First-principles data

crystal  space group  case  method  density of states within about 0.2 eV of the Fermi level [states/eV per atom]
Ag2In2GaSn3  C222  under biaxial strain of -1% in the (100) plane  r2SCAN meta-GGA  0.329